Computed values

At the DD-RSH-CAM level, Y on Ge's site in alpha-quartz GeO2 [P3121] shows a nearest-neighbor Y-O distance (charge state +3) of 1.99 angstrom, a Δr(Y) from the lattice site, q = +3 of 1.97 angstrom, a nearest-neighbor Y-O distance (charge state 0) of 2.04 angstrom, a Δr(Y) from the lattice site, q = 0 of 0.79 angstrom, a nearest-neighbor Y-O distance (charge state -1) of 2.08 angstrom and a Δr(Y) from the lattice site, q = -1 of 0.23 angstrom. At the HSE level, Y on Hf's site in HfO2 [Pca21] shows a nearest-neighbor Y-O distance (charge state +1) of 2.11 angstrom, a Δr(Y) from the lattice site, q = +1 of 0.25 angstrom, a nearest-neighbor Y-O distance (charge state -1) of 2.14 angstrom and a Δr(Y) from the lattice site, q = -1 of 0.05 angstrom.